Nb10Sn7 (space group P-31m)
functional: DFT (PBEsol)
average DOS within approximately ±0.4 eV of the Fermi level: 0.653 states/eV per atom
modulus of rigidity (Hill average): 62.24 GPa
Young's modulus (Voigt–Reuss–Hill average): 165.1 GPa
elastic tensor component C11: 257.7 GPa
elastic tensor component C12: 108.2 GPa
elastic tensor component C13: 111.6 GPa

MoSeTe (space group P1, no. 1)
functional: DFT-LDA
average DOS within approximately ±0.4 eV of the Fermi level: 0.346 states/eV per atom

Ni3Se4 (space group Fd-3m), +0.5% biaxial strain in the (001) plane
functional: r2SCAN meta-GGA
average DOS within approximately ±0.4 eV of the Fermi level: 0.607 states/eV per atom
strain energy per atom: 0.441 meV per atom
average in-plane stress (tensile positive): 0.776 GPa

Au8In2SnPbSb4 (space group Cmmm, no. 65)
functional: DFT-LDA
average DOS within approximately ±0.4 eV of the Fermi level: 0.420 states/eV per atom

Ta-V-Rh-Ni compound TaV2Rh3Ni6 (space group C2/m, no. 12), (100) in-plane biaxial strain of +1.5%
functional: DFT-LDA
average DOS within approximately ±0.4 eV of the Fermi level: 0.956 states/eV per atom

TaNbMo12 (space group R-3), +0.75% biaxial strain in the (0001) plane
functional: DFT (PBEsol)
average DOS within approximately ±0.4 eV of the Fermi level: 0.562 states/eV per atom
strain energy per atom: 2.301 meV per atom
average in-plane stress (tensile positive): 3.053 GPa

Magnéli phase Ti9O17, (010) in-plane biaxial strain of +2%
functional: DFT (PBEsol)
average DOS within approximately ±0.4 eV of the Fermi level: 0.522 states/eV per atom
strain energy per atom: 8.874 meV per atom
average in-plane stress (tensile positive): 6.520 GPa

Rh-Sn compound RhSn2 (space group Cmce, no. 64), (010) in-plane biaxial strain of +1%
functional: DFT-LDA
average DOS within approximately ±0.4 eV of the Fermi level: 0.392 states/eV per atom

Sc6IrCo5 (space group Cmmm), +3% uniaxial strain along [001]
functional: r2SCAN meta-GGA
average DOS within approximately ±0.4 eV of the Fermi level: 0.511 states/eV per atom
spin polarization P close to the Fermi level: -16.33 %
highest spin moment of any atom: 1.191 μ_B

Zr2Pt2Se5Te3 (space group P3m1), -1.2% biaxial strain in the (0001) plane
functional: HSE06+D3(BJ)
average DOS within approximately ±0.4 eV of the Fermi level: 0.187 states/eV per atom

chromium molybdenum silicide (Cr3Mo3Si2) (space group R-3, no. 148), at 7.5 gigapascals
functional: OFR2
average DOS within approximately ±0.4 eV of the Fermi level: 0.590 states/eV per atom

Sc-Mn-Al compound ScMn2Al5 (space group I4/mmm, no. 139)
functional: PBEsol+SOC
average DOS within approximately ±0.4 eV of the Fermi level: 0.457 states/eV per atom
highest spin moment of any atom: 2.426 μ_B
largest magnitude of the atomic orbital moment μ_L: 0.021 μ_B

Ba3Sr3Ir3Al2Ga (space group Cm), +0.8% uniaxial strain along [010]
functional: r²SCAN+D3(BJ)-ATM+SOC
average DOS within approximately ±0.4 eV of the Fermi level: 0.766 states/eV per atom

W6Fe7 (space group R-3m)
functional: r2SCAN meta-GGA
average DOS within approximately ±0.4 eV of the Fermi level: 0.844 states/eV per atom
spin polarization P close to the Fermi level: -2.14 %
highest spin moment of any atom: 2.686 μ_B

tantalum titanium oxide (TaTi3O8) (space group R-3, no. 148)
functional: DFT (PBEsol)
average DOS within approximately ±0.4 eV of the Fermi level: 0.625 states/eV per atom
spin polarization P close to the Fermi level: 25.65 %
modulus of rigidity (Hill average): 86.58 GPa
Young's modulus (Voigt–Reuss–Hill average): 233.4 GPa
elastic tensor component C11: 390.9 GPa
elastic tensor component C12: 198.1 GPa

VMo3S7Se (space group Cm, no. 8), -3% strain along the [001] axis, no transverse cell relaxation
functional: HSE06+D3(BJ)
average DOS within approximately ±0.4 eV of the Fermi level: 0.199 states/eV per atom
strain energy per atom: 12.45 meV per atom
uniaxial stress σ (positive in tension): -8.149 GPa

Zr3Co3Zn2Hg (space group Amm2), -4.5% biaxial strain in the (001) plane
functional: DFT (PBEsol)
average DOS within approximately ±0.4 eV of the Fermi level: 0.803 states/eV per atom
spin polarization P close to the Fermi level: -1.32 %
highest spin moment of any atom: 0.269 μ_B
strain energy per atom: 34.20 meV per atom
average in-plane stress (tensile positive): -7.849 GPa

titanium indium arsenide (Ti4InAs3) (space group P6_3/mmc, no. 194), (11-20) in-plane biaxial strain of +1%
functional: DFT (PBEsol)
average DOS within approximately ±0.4 eV of the Fermi level: 0.620 states/eV per atom
strain energy per atom: 1.736 meV per atom
average in-plane stress (tensile positive): 1.700 GPa

tantalum niobium tungsten carbide (TaNb6WC4) (space group P3m1, no. 156), under biaxial strain of +1% in the (0001) plane, other dimensions fixed
functional: HSE06 hybrid DFT
average DOS within approximately ±0.4 eV of the Fermi level: 0.291 states/eV per atom
strain energy per atom: 5.358 meV per atom
average in-plane stress (tensile positive): 6.122 GPa

ordered Zr0.5Ti0.5Si2 (space group P-1, no. 2), under +4.5% shear between [100] and [010]
functional: r2SCAN meta-GGA
average DOS within approximately ±0.4 eV of the Fermi level: 0.304 states/eV per atom
strain energy per atom: 9.856 meV per atom
τ_shear: 4.316 GPa

SrTa7O9 (space group P4/mmm)
functional: r2SCAN meta-GGA
average DOS within approximately ±0.4 eV of the Fermi level: 0.193 states/eV per atom
modulus of rigidity (Hill average): 142.3 GPa
Young's modulus (Voigt–Reuss–Hill average): 355.5 GPa
elastic tensor component C11: 541.6 GPa
elastic tensor component C12: 105.2 GPa
elastic tensor component C13: 110.7 GPa

Zr-Cr-Mn-Co compound Zr2CrMnCo2 (space group Cmcm, no. 63), (100) in-plane biaxial strain of +1.5%
functional: r2SCAN meta-GGA
remark: doubtful: it relaxed to a cell whose proportions differ from the given one's by over 8%
average DOS within approximately ±0.4 eV of the Fermi level: 0.733 states/eV per atom
spin polarization P close to the Fermi level: -4.67 %
highest spin moment of any atom: 3.163 μ_B
strain energy per atom: 5.028 meV per atom
average in-plane stress (tensile positive): 3.553 GPa

Ti-Al-Pt compound Ti2Al3Pt3 (space group R-3m, no. 166)
functional: BEEF-vdW
remark: doubtful: the average over energy may be far from the value at the Fermi level itself, and can even change the other way
average DOS within approximately ±0.4 eV of the Fermi level: 0.668 states/eV per atom

Nb4Ga2BC (space group P312, no. 149)
functional: DFT-LDA
average DOS within approximately ±0.4 eV of the Fermi level: 0.374 states/eV per atom